Calculated properties

r2SCAN+rVV10 gives monoclinic ordered InSn₀.₅Ge₀.₅Te₂ (space group P2/m, no. 10) a bulk modulus of 50 GPa.